r2SCAN run on SrZn2As2 (No. 164) finished: computed least direct gap = 0.72 eV